| Formula | Symmetry | Case | Theory | Cell volume per atom [A^3/atom] |
|---|---|---|---|---|
| Al4As3Sb | Pmm2 | +1% biaxial strain in the (001) plane | GFN1-xTB (tight binding) | 22.7 |
| Y2HfN3 | C2/m | - | DFT-PBEsol | 13.1 |